First-principles data

Compound; Space group; Method; Result
hexagonal MgGa2P2; #194; r²SCAN; "field gradient Vzz (Mg) 0.15 ×10²¹ V/m²; field gradient's asymmetry (Mg) 0.00; quadrupole coupling size (Mg) 0.705 MHz; highest NQR line (Mg) 0.212 MHz; field gradient Vzz (Ga) -6.27 ×10²¹ V/m²; field gradient's asymmetry (Ga) 0.00"
tetragonal V4Zn; #139; r²SCAN; "shear modulus 49.2 GPa; Young's modulus 132 GPa; Poisson ratio 0.34; density 6.51 g/cm³; hydrostatic bulk modulus 134 GPa; universal anisotropy index 0.40"